We ran LAK on r2SCAN geometries on an O atom (bonded to 1 In, 1 Ga and 1 Zn; 3.80 Å from the defect) at interstitial H (charge +1; as a hydroxyl; nearest metals In at 2.6 Å, Ga at 2.7 Å, Zn at 2.7 Å, Zn at 2.8 Å and Ga at 3.0 Å) in a-InGaZnO<sub>4</sub> (remark: such values missed their lab check; a learned potential made the glass) and found that its ¹⁷O quadrupolar coupling constant C_Q is 4.28 MHz.